Q: What does r²SCAN on HSE06 geometries give for substitutional Al on the Hf site paired with substitutional Al on the Hf site in monoclinic HfO2 (charge -1, spin 1/2, about C1 symmetry, nucleus: O with 1 Al at 1.85 Å and 2 Hf at 2.17 to 2.20 Å, 2.38 Å from the atom with the most spin) (remark: this charge is never the stable one)?
A: The quadrupole coupling eQVzz/h of ¹⁷O is -2.78 MHz and the net spin on the atom (in its Voronoi cell) is 0.218 electrons.

Q: What does r²SCAN give for a near-interface carbon interstitial in Al2O3/4H-SiC(0001) (0.5 Å into a-Al2O3 from interface 2 (C-face 4H-SiC(000-1)/Al2O3), coordinated by 1 C and 3 Si in charge state +2, by 2 Al, 1 C and 1 Si in charge state -4) (remark: one site in one model; includes a wider rearrangement of the stack; involves a charge that breaks a bond of the interface's own; the defect moves or rebonds away from this site; not converged with the cell's size; the same calculation in HSE06 missed its lab check)?
A: The effective correlation energy U (charge -3) is 0.40 eV.

Q: What does HSE06 ΔSCF on r²SCAN+rVV10 geometries give for an O atom (bonded to S, and to Zr of the surface) of intact adsorbed MeSO3H on hydroxylated monoclinic ZrO2(-111), with 4.5 bridging OH per nm² (coverage 0.75 per nm²) (remark: not checked against measurements; at best metastable, as a reacted form is lower; a bond of the surface opens)?
A: The core-level O 1s binding-energy shift (relative to O bonded to S in gaseous MeSO3H) is -1.25 eV.

Q: What does RPBE on r²SCAN geometries give for the Pd interstitial in CoSi2 (space group Fm-3m) (remark: not checked against measurements; it pushes an atom of Co off its site)?
A: The solution energy (against bulk Pd) is -0.01 eV.

Q: What does r²SCAN give for an In atom (bonded to 5 O; 3.91 Å from the defect) at interstitial H (charge -1; as H on metal; nearest metals In at 1.9 Å, In at 2.7 Å, In at 2.9 Å, In at 3.1 Å and In at 3.2 Å) in In2O3 with an amorphous structure (remark: such values missed their lab check, which had only other elements; a learned potential made the glass; usually not the lowest form at this charge)?
A: The quadrupole coupling C_Q of ¹¹⁵In is 267 MHz and the field-gradient asymmetry η is 0.59.

Q: What does RPBE ΔSCF on r²SCAN+rVV10 geometries give for an O atom (in CO; bonded to C, and to 3 Ta of the surface) of reacted CO2 (split into CO (on Ta) and O (on Ta)) on clean Ta(110) surface (coverage 0.81 × 10¹⁴ cm⁻²) (remark: other products may be lower)?
A: The core-level O 1s binding energy (from the Fermi level, calibrated to one measured line) is 532.35 eV.

Q: What does RPBE on r²SCAN geometries give for the Zn interstitial in Nb4N3 (space group I4/mmm) (remark: not checked against measurements)?
A: The solution energy (against bulk Zn) is 3.68 eV.

Task: estimate the transition-state theory on rev-vdW-DF2//r²SCAN+rVV10 result for the reaction Si-H* + SbCl3 → Si-SbCl2* + HCl (ligand exchange on a hydrogen-ended surface) on 2×1-reconstructed Si(100) with each dimer atom terminated by one H (A = 1.18 nm² per surface cell) (remark: not checked against measurements; a lower path may exist).
Answer: log10 of the rate of crossing the barrier in s⁻¹ (from the gas at 1 Torr, per free site, 100 °C) -15.9, log10 of the rate of crossing the barrier in s⁻¹ (from the gas at 1 Torr, per free site, 200 °C) -12.2, log10 of the rate of crossing the barrier in s⁻¹ (from the gas at 1 Torr, per free site, 300 °C) -9.7, log10 of the rate of crossing the barrier in s⁻¹ (from the gas at 1 Torr, per free site, 400 °C) -8.0, log10 of the rate constant of crossing the barrier in s⁻¹ (from the adsorbed state, 100 °C) -8.8 and log10 of the rate constant of crossing the barrier in s⁻¹ (from the adsorbed state, 200 °C) -4.2

Task: estimate the PBEsol on r²SCAN+rVV10 geometries result for a free-standing (101) film of 5 cation layers cut from tetragonal (P42/nmc) Hf0.5Zr0.5O2 (indexed on a 3.6 × 3.6 × 5.2 Å cell, Hf and Zr in alternate planes, with 5 H2O taken up on each face per 45 Å² cell) (remark: the same calculation in r2SCAN+rVV10 missed its lab check; it may have no barrier to the lower form; only metastable).
Answer: surface energy (mean of both faces, relative to the crystal and free H2O at 0 K) -0.61 J/m²

Q: What does r²SCAN give for anatase TiO2 (I41/amd) with a 1.56% Sb fraction on the Ti sublattice (4.6×10²⁰ cm⁻³) (periodically repeated neutral dopants, lattice constants fixed at the undoped r2SCAN values, no SOC) (remark: not checked against measurements)?
A: The Fermi level above the conduction band edge (undoped host with as many electrons in rigid bands) is 0.213 eV and the density of states at the Fermi level (undoped host with as many electrons in rigid bands) is 3.6e+21 per eV per cm³.

Q: What does RPBE//rev-vdW-DF2 give for Si2Cl6 adsorbed on Si-terminated tetragonal MoSi2(112) precovered with 3.0 (Cp) per nm² (in-plane cell area 1.65 nm²) (remark: the same calculation in rev-vdW-DF2 missed its lab check on clean surfaces; the search may have missed a lower arrangement of the layer)?
A: The adsorption energy (negative if bound) is 0.43 eV.

Task: estimate the r²SCAN result for an O atom (bonded to 1 In, 1 Ga and 2 Zn; 2.99 Å from the defect) at interstitial H (charge +1; as a hydroxyl; nearest metals Zn at 2.4 Å, Zn at 2.4 Å, Zn at 2.5 Å, In at 2.7 Å and Zn at 2.8 Å) in amorphous InGaZnO_x (In/Ga/Zn molar ratio 1/1/2) (remark: such values missed their lab check; a learned potential made the glass; includes a lasting rearrangement of the glass; the sign means little, as η is near 1).
Answer: quadrupole coupling C_Q of ¹⁷O -1.46 MHz and field-gradient asymmetry η 0.99